DFT results

r²SCAN run on alpha-GaN, F in an interstitial position paired with a Sc-for-Ga substitution, charge -1, atom: F with 1 Sc at 1.97 Å, 2 Ga at 2.01 Å and 6 N at 2.32 to 2.47 Å, part of the defect finished: Bader charge of F (ground state) = -0.83 e
r2SCAN on r2SCAN+rVV10 geometries run on bare anatase TiO2(101), F atom (bonded to Cl) of intact adsorbed ClF3, coverage 0.86 per nm² (remark: at best metastable, as a reacted form is lower; less sure, as electrons probably drifted into a level that the hole pulls down) finished: Bader charge of F (with the core hole, counting its charge) = 0.11 e, adsorbate's gain of Bader electrons with the core hole (which overstates the charge transfer) = 0.47
r²SCAN run on W(001)/orthorhombic Hf0.5Zr0.5O2/W(001) stack, added F atom (bonded to 2 Hf at 2.17 to 2.24 Å and 1 W at 2.20 Å; 2.1 Å into the orthorhombic Hf0.5Zr0.5O2 from the electrode's outer plane that the polarization points towards) at F on O's site (2.1 Å into the orthorhombic Hf0.5Zr0.5O2 from the electrode's outer plane that the polarization points towards) in a stack (remark: one small model of the interface) finished: Bader charge of F (ground state) = -0.83 e, gain of electrons on the atom with a core hole (in the bands within about 1 eV of the Fermi level) = -0.01
r2SCAN on r2SCAN+rVV10 geometries run on AlN(0001) with 75% F coverage relative to the top-layer Al sites, F atom (bonded to H, and to Al of the surface) of intact adsorbed HF, surface concentration Γ = 1.00 nm⁻² (remark: the slab has an unscreened polarization field; partly dissociated, with a bond stretched by over 18%; a bond of the surface opens) finished: Bader charge of F (ground state) = -0.81 e, Bader charge of F (with the core hole, counting its charge) = -0.01 e, adsorbate's gain of Bader electrons with the core hole (which overstates the charge transfer) = 0.19
r2SCAN on r2SCAN+rVV10 geometries run on (0001) surface of 4H-SiC with every top-layer Si atom terminated by a single OH, F atom (in CHF2; bonded to C; one of 2 alike) of reacted CF2 (turned into CHF2 (with H from the slab, on O)), surface concentration Γ = 1.02 nm⁻² (remark: an idealized termination; other products may be lower) finished: Bader charge of F (ground state) = -0.67 e, Bader charge of F (with the core hole, counting its charge) = 0.06 e, adsorbate's gain of Bader electrons with the core hole (which overstates the charge transfer) = 0.20, range of the initial-state F 1s shifts over the like atoms (highest less lowest) = 0.06 eV
r2SCAN on r2SCAN+rVV10 geometries run on clean monoclinic HfO2(-111) surface, F atom (in F5W; bonded to W; 1.9 Å above the adsorbate-free surface's top heavy atom; one of 2 alike) of the adsorbed product of the step WF6 → WF5* + F*, surface concentration Γ = 0.76 nm⁻² (remark: the product may have lower forms; less sure, as electrons probably drifted into a level that the hole pulls down) finished: Bader charge of F (with the core hole, counting its charge) = 0.04 e, adsorbate's gain of Bader electrons with the core hole (which overstates the charge transfer) = 0.32
r2SCAN on r2SCAN+rVV10 geometries run on bare (111) slab of bixbyite-phase In2O3, F atom (in F5W; bonded to W; F-W 1.83 Å; one of 2 alike) of reacted WF6 (split into F5W (on In and O) and F (on In)), surface concentration Γ = 0.56 nm⁻² (remark: other products may be lower) finished: Bader charge of F (ground state) = -0.57 e
r2SCAN on r2SCAN+rVV10 geometries run on clean (100) surface of copper, F atom (in FN; bonded to N) of reacted NF3 (split into FN (on Cu) and 2 × F (on Cu)), surface concentration Γ = 0.99 nm⁻² (remark: other products may be lower) finished: Bader charge of F (ground state) = -0.36 e, Bader charge of F (with the core hole, counting its charge) = 0.10 e, adsorbate's gain of Bader electrons with the core hole (which overstates the charge transfer) = 0.74
r²SCAN run on excess fluorine atom in a-Ta4N, individual cell, highest-lying saddle on the easiest path for long-range transport, local environment: Ta at 1.99, 2.02, 2.07 Å (remark: a learned potential made the glass) finished: Bader charge of F = -0.84 e, rough partial volume of F = 12.0 Å³, largest displacement of a host atom (one of Ta) = 0.38 Å
r2SCAN on r2SCAN+rVV10 geometries run on bare h-La2O3(0001), F atom (bonded to Mo, and to 2 La of the surface; one of 2 alike) of intact adsorbed MoF6, surface concentration Γ = 0.83 nm⁻² (remark: partly dissociated, with a bond stretched by over 18%; at best metastable, as a reacted form is lower; a bond of the surface opens; a little less sure, as it converged slowly) finished: Bader charge of F (with the core hole, counting its charge) = -0.04 e, adsorbate's gain of Bader electrons with the core hole (which overstates the charge transfer) = 0.18
r2SCAN on r2SCAN+rVV10 geometries run on bare GaAs(110) surface, F atom (bonded to Ga of the surface) of reacted ClF3 (split into Cl (on As), F (on As) and 2 × F (on Ga)), surface concentration Γ = 0.74 nm⁻² (remark: other products may be lower) finished: Bader charge of F (ground state) = -0.75 e, Bader charge of F (with the core hole, counting its charge) = -0.02 e, adsorbate's gain of Bader electrons with the core hole (which overstates the charge transfer) = 0.20
r²SCAN run on excess fluorine atom in a-Ru70Ta30, in one cell, at the most stable site, with nearby atoms Ta 2.16, Ta 2.20, Ta 2.24, Ru 2.29 Å away (remark: a most stable site has a host atom moved to another place, and a lower one may have been missed; a learned potential made the glass) finished: Bader charge of F = -0.82 e, rough partial volume of F = 8.4 Å³, largest displacement of a host atom (one of Ru) = 3.19 Å
r2SCAN on r2SCAN+rVV10 geometries run on clean (0001) surface of cobalt, F atom (bonded to C; one of 3 alike) of intact adsorbed CF3COOH, surface concentration Γ = 1.19 nm⁻² finished: Bader charge of F (ground state) = -0.67 e, Bader charge of F (with the core hole, counting its charge) = 0.04 e, adsorbate's gain of Bader electrons with the core hole (which overstates the charge transfer) = 0.45, range of the initial-state F 1s shifts over the like atoms (highest less lowest) = 0.14 eV
r2SCAN on r2SCAN+rVV10 geometries run on bare β-Si3N4(0001), F atom (in F4Mo; bonded to Mo, and to Si of the surface) of reacted MoF6 (split into F3Mo (on N) and 3 × F (on Si)), coverage 0.67 per nm² (remark: the surface is metastable, as it has a lower form; other products may be lower) finished: Bader charge of F (ground state) = -0.84 e, Bader charge of F (with the core hole, counting its charge) = -0.06 e, adsorbate's gain of Bader electrons with the core hole (which overstates the charge transfer) = 0.28
r2SCAN on r2SCAN+rVV10 geometries run on ZnO(10-10) (wurtzite), fluorinated, 11.9 F per square nanometre, surface F atom (bonded to Zn, and to Al of the adsorbate; 0.1 Å above the adsorbate-free surface's top heavy atom) beside reacted AlCl3 (split into AlCl2 (on F and O) and Cl (on Zn)), surface concentration Γ = 0.75 nm⁻² (remark: the surface is metastable, as it has a lower form; other products may be lower) finished: Bader charge of F (ground state) = -0.84 e, Bader charge of F (with the core hole, counting its charge) = -0.05 e
r²SCAN run on Nb2N (space group P-31m, trigonal), F diffusing interstitially, highest saddle point for diffusion in the (001) plane, F coordinated by 4 Nb and 2 N finished: Bader charge of F = -0.87 e, Bader volume of F = 8.6 Å³